Computed values

K₄Mo₃O₇(O₂)₄·2H₂O in P1̄ | r2SCAN | electrons per atom (filled shells, K 3p): 6.0 | band centre from the valence band top (filled shells, K 3p): -11.93 eV | electrons per atom (filled shells, Mo 4d): 3.3 | band centre from the valence band top (filled shells, Mo 4d): -4.51 eV | electrons per atom (filled shells, O 2p): 4.6 | band centre from the valence band top (filled shells, O 2p): -3.41 eV
KNaCa2Cl6 in R3 | r²SCAN+rVV10 | electrons per atom (filled shells, K 3p): 6.0 | band centre from the valence band top (filled shells, K 3p): -10.80 eV | electrons per atom (filled shells, Cl 3p): 5.8 | band centre from the valence band top (filled shells, Cl 3p): -0.85 eV
Pb₃SeS₂ in C2/c | r²SCAN+rVV10 | electrons per atom (filled shells, Pb 6s): 1.9 | band centre from the valence band top (filled shells, Pb 6s): -7.50 eV | electrons per atom (filled shells, Pb 6p): 1.5 | electrons per atom (filled shells, Se 4p): 4.6 | band centre from the valence band top (filled shells, Se 4p): -2.56 eV | electrons per atom (filled shells, S 3p): 4.7
MgAgInSn in Cm | r2SCAN | electrons per atom (filled shells, Sn 5s): 1.5 | band centre from the Fermi level (filled shells, Sn 5s): -7.57 eV | electrons per atom (filled shells, Sn 5p): 3.3 | band centre from the Fermi level (filled shells, Sn 5p): -3.05 eV